DFT results

Compound  Space group  Method  Remark  Highest phonon wavenumber at q = 0 (without LO–TO splitting) [cm-1]
InGaAlSb3  Pmm2, no. 25  r2SCAN  without LO-TO splitting  319